Calculated properties

Within r²SCAN+rVV10, Rb2Ge2O5 (R-3c, #167) is found to have a D_calc of 3.83 g cm⁻³, a formation energy ΔEcp relative to the most competing phases of 30 meV per atom and a crystal binding energy relative to isolated atoms of 4.60 eV atom⁻¹.